Computed values

With HSE06 ΔSCF on r2SCAN geometries, we obtain for a Ga atom (neighbours O at 1.83, 1.89, 1.90, 2.02 and 2.12 Å; nearest metal Zn at 2.90 Å) in amorphous InGaZnO4 of low density (4.75 g/cm³) (defect-free, quenched sample 6) (remark: not checked against measurements; a learned potential made the glass) a ΔEB(Ga 2p) with respect to the pristine-film Ga average of -0.13 eV.